DFT results

Task: estimate the r2SCAN+rVV10 result for C16H14CuO6 [P2_1/c].
Answer: distance between the nearest hydrogen and oxygen atoms 0.99 Å, distance between the nearest hydrogen and carbon atoms 1.08 Å, distance between the nearest carbon and oxygen atoms 1.23 Å, minimum C–C interatomic distance 1.39 Å and distance between the nearest copper and oxygen atoms 1.92 Å

Task: estimate the r2SCAN+U result for Cs2RbCo2F7 [Imm2].
Answer: distance between the nearest cobalt and fluorine atoms 2.02 Å, distance between the nearest rubidium and fluorine atoms 2.91 Å and distance between the nearest cesium and fluorine atoms 2.96 Å

Task: estimate the r²SCAN result for Sr3PdSn3Ge2 [P-62m].
Answer: distance between the nearest palladium and tin atoms 2.94 Å, distance between the nearest tin and germanium atoms 3.00 Å and distance between the nearest strontium and palladium atoms 3.16 Å

Q: What does r²SCAN give for Gd3Al4AmO12 [Pm]?
A: The distance between the nearest aluminum and oxygen atoms is 1.89 Å, the distance between the nearest gadolinium and oxygen atoms is 2.31 Å and the distance between the nearest americium and oxygen atoms is 2.35 Å.